Computed values

[PBEsol+D3(BJ)] triclinic C₆Al₂Cl₁₀N₂S₄ in P1̄, triclinic, at a pressure of 2 GPa: directionally averaged hole effective mass (harmonic mean) = 3.116 m_e
[r²SCAN] rhombohedral ordered Sc₀.₂₅Al₀.₇₅N in R3m, rhombohedral, (112̄0) in-plane biaxial strain of -0.75%: directionally averaged hole effective mass (harmonic mean) = 1.073 m_e, total energy per atom referenced to zero strain = 1.745 meV per atom, mean biaxial stress (tension positive) = -3.052 GPa
[HSE06+D3(BJ)] C10H8Cl2CuI2N2 in P-1, +1.5% uniaxial strain along [100] (remark: doubtful): directionally averaged hole effective mass (harmonic mean) = 1.577 m_e
[r²SCAN] triclinic C₁₆H₂₂O₈ in P1̄, triclinic, at a pressure of 1 GPa: directionally averaged hole effective mass (harmonic mean) = 2.389 m_e
[HSE] monoclinic C₄H₁₀Cl₂N₁₀Zn in C2/c, monoclinic, at a pressure of 12 GPa (remark: doubtful): directionally averaged hole effective mass (harmonic mean) = 2.710 m_e
[GGA-PBEsol] tetragonal Cu₃VSe₂Te₂ in I4̄m2, tetragonal: directionally averaged hole effective mass (harmonic mean) = 0.448 m_e, relative energy E_rel (reference: Cmm2 ordering) = 4.192 meV per atom
[HSE] monoclinic ordered Sn₁.₅Si₁.₅N₄ in Pm, monoclinic (remark: doubtful): directionally averaged hole effective mass (harmonic mean) = 2.147 m_e
[r2SCAN+D3(BJ)] trigonal zirconium molybdate in P3̄m1, trigonal, +2% [11̄00] uniaxial strain, lateral dimensions fixed (remark: doubtful): directionally averaged hole effective mass (harmonic mean) = 2.944 m_e
[rVV10] triclinic C₁₀H₁₄O₄Ni in P1̄, triclinic (remark: doubtful): directionally averaged hole effective mass (harmonic mean) = 2.754 m_e
[r2SCAN+D3(BJ)] Si8H19AlCl2N2 in P21: directionally averaged hole effective mass (harmonic mean) = 2.457 m_e
[MVS] monoclinic SnSiSSe₃ in P2₁/m, monoclinic (remark: doubtful): directionally averaged hole effective mass (harmonic mean) = 0.492 m_e
[r²SCAN] trigonal RbCrS₂O₈ in P3̄, trigonal, under +3.6% shear between [0001] and [11̄00] (remark: doubtful): directionally averaged hole effective mass (harmonic mean) = 6.517 m_e
[AM05] MgZn5S6 in C222: directionally averaged hole effective mass (harmonic mean) = 0.412 m_e
[r²SCAN] Rb3TaSeTe3 in R3m: directionally averaged hole effective mass (harmonic mean) = 0.886 m_e, elastic tensor component C11 = 16.77 GPa, elastic tensor component C12 = 9.70 GPa, elastic tensor component C13 = 8.55 GPa, elastic tensor component C33 = 24.37 GPa
[GGA-PBEsol] orthorhombic Zn₄SSe₂Te in Pmm2, orthorhombic (remark: doubtful): directionally averaged hole effective mass (harmonic mean) = 0.429 m_e
[r²SCAN] orthorhombic Ga₂Al₃PAs₄ in Imm2, orthorhombic: directionally averaged hole effective mass (harmonic mean) = 0.232 m_e